Calculated properties

Within PBEsol, AuNaBr2 (R-3m, no. 166) is found to have a mean electron effective mass of 0.24 electron masses. Within PBE+D3, ordered CsAuBr2.5I0.5 (Fmm2, no. 42) (remark: doubtful: the gap is so narrow that the bands may be inverted) is found to have a mean electron effective mass of 0.15 electron masses. Within GFN1-xTB (tight binding), PbSi4C5 (I-4, no. 82) is found to have a mean electron effective mass of 0.41 electron masses. Pb2SeTe (Pm) was studied in PBE (remark: doubtful), where its mean electron effective mass equals 0.15 electron masses.